hydroxylated α-Al2O3(1-102), with 4.1 terminal OH and 4.1 bridging OH per nm², band of the bend of OH bonded to three Al (the higher in wavenumber of 2 such; 5 modes per cell), 1.2 nm² cell
functional: GGA-PBEsol
remark: not checked against measurements; rough, from few k-points
infrared band strength per cell, summed over the two in-plane axes: 2500 km/mol